{"formula": "Mn3WO6", "sg": "R3", "xc": "r2SCAN+U+rVV10", "magnetic moment [μB/atom]": 0.50}